Calculated properties

Compound & Symmetry & Case & Functional & Result & measured \\
\hline
α-KrF2 & I4/mmm & at 4 GPa & HSE06+BSE & binding energy of the lowest direct exciton 3.943 eV; energy of the lowest bright exciton 2.504 eV & - \\
Mg$_{3}$O$_{8}$P$_{2}$ & Cmce & (001) in-plane biaxial strain of -2% & HSE06+BSE & binding energy of the lowest direct exciton 0.939 eV; refractive index at 589 nm with excitons 1.708 & unstrained Mg3O8P2 (farringtonite, P21/c): refractive index 1.544 (at 589 nm, middle principal value, natural mineral) \\